{"formula": "the reaction cyclo[C(CHC)CHCHCHCH]* → CHCHCHC(CH)CHC* on Ru(0001)", "xc": "harmonic transition-state theory on RPBE//rev-vdW-DF2", "decadic logarithm of the forward rate coefficient in s⁻¹ at 200 °C": 2.5, "decadic logarithm of the forward rate coefficient in s⁻¹ at 300 °C": 4.3, "decadic logarithm of the forward rate coefficient in s⁻¹ at 400 °C": 5.5, "common logarithm of the rate constant of the back reaction in s⁻¹ at 300 °C": 7.6}
{"formula": "amorphous indium gallium zinc oxide with an atomic ratio of In:Ga:Zn = 3:1:2", "case": "O atom (bonded to 1 In, 1 Ga and 1 Zn at 1.86 to 2.17 Å), defect-free, quenched sample 1", "xc": "r2SCAN with semicore states", "remark": "such values missed their lab check; a learned potential made the glass", "¹⁷O QCC (C_Q) [MHz]": 2.79}
{"formula": "SiO2 on Si3N4 (model 2)", "case": "N atom (bonded to 3 Si at 1.71 to 1.78 Å; 1.8 Å from the defect's centre; 0.6 Å into the amorphous Si3N4 from the interface) at a Si dangling bond (backed by three N) (charge 0; spin moment 1 μB; 2.3 Å into the amorphous Si3N4 from the interface) in a stack", "xc": "HSE06 ΔSCF", "remark": "atoms' shifts narrowly missed their lab check; one small model of the interface; the mean of any spin-split line", "EB − ⟨EB⟩ for N 1s (average taken inside the amorphous Si3N4 without the defect) [eV]": 0.35}
{"formula": "pair of neutral Cu and Rh atoms in vacuum", "case": "lowest electronic state found, the interaction energy over the bare nuclei's repulsion", "xc": "scalar-relativistic r2SCAN", "remark": "not checked against measurements", "φ(r = 0.7 Å)": 0.0215, "φ(r = 0.8 Å)": 0.0143, "φ(r = 0.9 Å)": 0.00974, "φ(r = 1 Å)": 0.00668, "φ(r = 1.1 Å)": 0.00453, "φ(r = 1.2 Å)": 0.00303}
{"formula": "non-crystalline SiO2 carrying 4.1 OH per nm² of surface", "case": "O atom (in CO2; bonded to C) of reacted CO2 (inserted into a surface Si-O bond), coverage 0.69 per nm²", "xc": "HSE06 ΔSCF on r2SCAN+rVV10 geometries", "remark": "not checked against measurements; one small patch, and a learned potential made the glass; the surface is metastable, as it has a lower form; other products may be lower", "EB(O 1s) − EB(O 1s, O bonded to C in CO2 gas) [eV]": -3.00}
{"formula": "bare C54-TiSi2(001)", "case": "N atom (bonded to 3 H, and to Ti of the surface) of intact adsorbed NH3, coverage 0.64 per nm²", "xc": "r2SCAN ΔSCF on r2SCAN+rVV10 geometries", "remark": "its lab check passed, but had no case like this; the thin slab distorts; the surface is metastable, as it has a lower form", "binding energy Eb of the nitrogen 1s level with respect to the Fermi energy after calibration to one experimental line [eV]": 400.78}
{"formula": "gas-phase reaction BH2I → BHI + H", "xc": "a collision-limit estimate on ωB97M-V//PBE0-D3(BJ) with Lindemann falloff", "remark": "not checked against measurements", "log10 of an upper bound on the rate constant in s⁻¹ at 300 °C, in 100 Pa of N2": -27.8}
{"formula": "diamond cubic Si", "sg": "Fd-3m", "case": "Ge_Si–Ga_Si center, charge -1, atom: Si with 3 Si at 2.34 to 2.35 Å and 1 Ga at 2.38 Å, 2.4 Å from the defect", "xc": "PBEsol ΔSCF on r2SCAN geometries", "remark": "such values missed their lab check; one k-point can split like atoms by about 0.3 eV; the frozen core may make Si's shifts 10 to 20% too large", "Si 2p XPS chemical shift relative to the defect-free host [eV]": -0.65}
{"formula": "melt-quenched amorphous InGaZnO4 (quench rate 270 K/ps)", "case": "Zn atom (bonded to 4 O at 1.89 to 2.07 Å), defect-free, quenched sample 2", "xc": "r2SCAN with semicore states", "remark": "such values missed their lab check; a learned potential made the glass", "⁶⁷Zn NMR quadrupolar coupling parameter C_Q [MHz]": 29.5}
{"formula": "polar orthorhombic (Pca21) Hf0.5Zr0.5O2 with Lu on 12.5% of the cation sites and Ta on 12.5% of the cation sites", "case": "stress-free, one quasi-random Hf12Zr12Lu4Ta4O64 cell", "xc": "r2SCAN", "remark": "not checked against measurements", "cell length a [angstrom]": 5.268, "lattice constant b [angstrom]": 5.053, "unit-cell parameter c [angstrom]": 5.084}
{"formula": "cubic In2O3", "case": "Ca_In defect, charge 0, spin 1/2, on the In site with 6 O at a mean 2.18 Å, about C1 symmetry, nucleus: In with 5 O at 2.08 to 2.21 Å, 2.53 Å from the atom with the most spin", "xc": "PBEsol on HSE06 geometries", "remark": "a lower, rearranged state exists; the isotropic part lacks core polarization", "isotropic hyperfine coupling constant a_iso for ¹¹⁵In [MHz]": -126, "anisotropic ¹¹⁵In hyperfine interaction constant b (A∥ = a + 2b) [MHz]": -1.58}
{"formula": "amorphous ternary oxide containing indium and zinc in a mole ratio of 1 to 5", "case": "In atom (bonded to 6 O; 3.44 Å from the defect) at interstitial H (charge -1; as a hydroxyl; nearest metals Zn at 2.3 Å, Zn at 2.3 Å, Zn at 2.6 Å, Zn at 2.7 Å and Zn at 2.9 Å)", "xc": "HSE06 on r2SCAN geometries", "remark": "such values missed their lab check, which had only other elements; a learned potential made the glass; it may ionize in a larger cell; metals trap two of the electrons, and in HSE06 such forms are almost never as stable as charge +1", "¹¹⁵In quadrupolar coupling constant C_Q [MHz]": 227}
{"formula": "CaPtIn2", "sg": "Cmcm", "case": "r2SCAN structure, axes a < c < b", "xc": "LAK", "ballistic conductance per unit area across the (111) plane [×10¹⁵ S/m²]": 0.493}
{"formula": "amorphous indium gallium zinc oxide with an atomic ratio of In:Ga:Zn = 4:2:3", "case": "O atom (neighbours Ga at 1.81 Å (which has 4 O), Ga at 1.87 Å (4 O), Ga at 1.91 Å (4 O); 2.42 Å from the defect) at an O vacancy (charge +2; the missing O was bonded to 2 In and 2 Ga; nearest metals Ga at 2.3 Å, In at 2.3 Å, Ga at 2.6 Å, In at 2.6 Å and In at 3.4 Å)", "xc": "LAK on r2SCAN geometries", "remark": "such values missed their lab check; a learned potential made the glass", "¹⁷O QCC (C_Q) [MHz]": 5.49, "quadrupolar asymmetry parameter ηQ": 0.29}
{"formula": "an isolated pair of neutral O and Na atoms", "case": "lowest electronic state found, relative to the separate atoms", "xc": "scalar-relativistic r2SCAN", "remark": "not checked against measurements", "pair interaction energy at an interatomic distance of 0.07 Å [eV]": 11402.8, "pair interaction energy at an interatomic distance of 0.1 Å [eV]": 6768.4, "pair interaction energy at an interatomic distance of 0.125 Å [eV]": 4747.0, "pair interaction energy at an interatomic distance of 0.15 Å [eV]": 3497.9, "pair interaction energy at an interatomic distance of 0.2 Å [eV]": 2115.2, "pair interaction energy at an interatomic distance of 0.25 Å [eV]": 1388.4}
{"formula": "loss of NH2 from SnF2(NH2) to give SnF2 in the gas phase", "xc": "B2GP-PLYP-D3(BJ)//ωB97X-D3(BJ)", "remark": "not checked against measurements", "bond dissociation energy at 0 K [eV]": 0.96}
{"formula": "3C-SiC", "sg": "F-43m", "case": "interstitial N, 3C polytype, charge +2, spin 1/2, about C2v symmetry, nucleus: Si with 3 C at 1.83 to 1.86 Å and 1 N at 1.85 Å, 1.85 Å from the atom with the most spin, mean of 2 alike", "xc": "HSE06", "remark": "the isotropic part lacks core polarization", "isotropic ²⁹Si hyperfine parameter A_iso [MHz]": 10.6, "anisotropic ²⁹Si hyperfine constant b (A∥ = a + 2b) [MHz]": -0.21}
{"formula": "bare (110) face of tungsten", "case": "reaction HfI4 → HfI3* + I* at a full inhibitor layer of acetylacetone (enol) (bound by Hacac → C5H7O2* + ½ H2; 2.7 per nm²), less one molecule per cell,, 1.48 nm² cell, gas at 10 Pa", "xc": "transition-state theory on r2SCAN+rVV10", "remark": "not checked against measurements; with estimated vibrations", "Arrhenius activation energy for reaction from the adsorbed state (250 °C) [eV]": 0.75, "log10(A / s⁻¹) for the reaction from the adsorbed state at 250 °C": 13.1, "log10[k(250 °C)/s⁻¹] for the adsorbed precursor state reacting": 5.9, "log10 of the reverse rate constant in s⁻¹ at 250 °C": 11.1, "log10 of the forward rate per site in s⁻¹ at 250 °C, ignoring the reverse reaction": 3.9}
{"formula": "Ni(C2H5)Cl on the (111) surface of nickel", "xc": "optB88-vdW//rev-vdW-DF2", "remark": "the same calculation in rev-vdW-DF2 missed its lab check", "reaction energy to form it from solid nickel and gaseous CH4, HCl and H2 [eV]": 0.42}
{"formula": "SiC (polytype 3C, space group F-43m, dopant Ga, Si-site dopant occupancy 3.12%, concentration 1.5×10²¹ cm⁻³)", "case": "periodic array of neutral dopants, at the undoped r2SCAN lattice, no spin-orbit coupling", "xc": "r2SCAN", "remark": "not checked against measurements", "energy shift upon doping of the lowest component of the split valence band maximum [eV]": -0.588, "spectral weight of the lowest sublevel of the split valence band edge [%]": 10, "doping-induced shift of the second-lowest sublevel of the split valence band edge [eV]": 0.134, "spectral weight of the second-lowest VBM-derived level [%]": 88}
{"formula": "amorphous indium gallium zinc oxide with an atomic ratio of In:Ga:Zn = 1:4:1", "case": "O atom (bonded to 3 Ga and 1 Zn; 2.79 Å from the defect) at interstitial H (charge +1; as a hydroxyl; nearest metals Ga at 2.3 Å, Zn at 2.5 Å, Ga at 2.5 Å, Ga at 2.5 Å and Zn at 2.8 Å)", "xc": "LAK on r2SCAN geometries", "remark": "such values missed their lab check; a learned potential made the glass", "¹⁷O QCC (C_Q) [MHz]": 2.53}
{"formula": "reaction of H2O with SiF(OH)(SiH3)2 in water to give SiF(OH)2(SiH3) and SiH4", "case": "undissociated molecules at 1 mol/L in pure water, no explicit solvent", "xc": "LC-ωPBE-D3(BJ)/SMD//B3LYP-D4", "remark": "checked against only a few measurements", "reaction Gibbs energy ΔrG at 25 °C [kJ mol⁻¹]": -115.6}
{"formula": "reaction AlCpI* → AlI* + (Cp)* on Al/Sc-terminated Al3Sc(111)", "xc": "optB88-vdW//rev-vdW-DF2", "remark": "this method puts whole depositions too far uphill", "reaction energy at infinite separation of the adsorbed species [eV]": -0.53}
{"formula": "elementary step *CH3CH2OH + *N(CH3)2 → *HN(CH3)2 + *CH3CH2O on the Mo(110) surface", "xc": "optB88-vdW//rev-vdW-DF2", "remark": "not checked against measurements", "reaction energy at infinite separation of the adsorbed species [eV]": -0.91}
{"formula": "α-Al2O3", "sg": "R-3c", "case": "La_Al defect, charge 0, atom: O with 3 Al at 1.83 to 1.94 Å and 1 La at 2.48 Å, 2.5 Å from the defect", "xc": "PBEsol ΔSCF on r2SCAN geometries", "remark": "such values missed their lab check", "O 1s XPS chemical shift relative to the defect-free host [eV]": -0.56}
{"formula": "gas-phase ion-pair formation e⁻ + TiCl4(SMe2) → TiCl4⁻ + Me2S⁺ + e⁻", "xc": "B2GP-PLYP-D3(BJ)//ωB97X-D3(BJ)", "remark": "not checked against measurements", "minimum energy thermochemically required for the reaction at 0 K [eV]": 6.48}
{"formula": "gas-phase reaction ReBr(CO)5 → ReBr(CO)4 + CO", "xc": "r2SCAN-D4//PBE0-D3(BJ)", "remark": "not checked against measurements", "bond dissociation energy at 298 K (as an enthalpy) [kJ mol⁻¹]": 136.5}
{"formula": "abstraction reaction ZrCl4 + SiH3 → ZrCl3 + SiH3Cl in the gas phase", "xc": "PW6B95-D3(BJ)//ωB97X-D3(BJ)", "remark": "the same calculation in ωB97M-V missed its lab check on activation energies; the saddle lies below the separated products", "enthalpy barrier at 298 K with respect to the free reactants on the doublet potential energy surface [kJ mol⁻¹]": 4.3}
{"formula": "β-Si3N4(0001) with 6.0 OH and 6.0 NH per nm²", "case": "etch step (*N)2(*NH)Si(OH) + HF(g) → (*N)(*NH)SiF(OH) + *NH (HF breaking the Si-N back bond (to *N), with a neighbouring group of the surface as the proton's relay), 1.50 nm² cell", "xc": "HSE06-D3(BJ)//r2SCAN+rVV10", "remark": "r2SCAN+rVV10 missed its lab check on barriers; the surface is metastable, as it has a lower form", "energy barrier from the adsorbed reactants to the transition state [eV]": 1.53, "transition-state energy relative to the separated reactants [eV]": 1.01, "activation barrier in the backward direction from an intermediate [eV]": 0.91, "largest energy rise from any state to a later one on the reaction profile (overall barrier) [eV]": 1.53}
{"formula": "NiSi(111), Ni/Si-terminated: cyclo[CCHCHCHCH]* → cyclo[CCCHCHCH]* + H*", "xc": "rev-vdW-DF2", "remark": "this method missed its lab check", "forward barrier Ea,fwd, referenced to the adsorbed reactant [eV]": 0.87}
{"formula": "amorphous HfO2 on amorphous InGa3Zn2O8", "case": "model's 6 O atoms bonded to three Ga in the amorphous InGa3Zn2O8 in a stack", "xc": "PBEsol on HSE06 geometries", "remark": "atoms' shifts narrowly missed their lab check; one small model of the interface", "avg. initial-state O 1s CLS vs. mean BE in the a-InGa3Zn2O8 interior [eV]": 0.00, "minimum initial-state O 1s core-level shift relative to the mean line inside the amorphous InGa3Zn2O8 [eV]": -0.34, "highest initial-state contribution to the oxygen 1s binding-energy shift relative to the mean line inside the a-InGa3Zn2O8 [eV]": 0.30}
{"formula": "interstitial Ag in amorphous TaC", "case": "relaxed from the largest voids, mean over sites", "xc": "RPBE on r2SCAN geometries", "remark": "not checked against measurements; a learned potential made the glass; the glass settled further at some sites", "solution energy with respect to elemental bulk Ag [eV]": 1.05}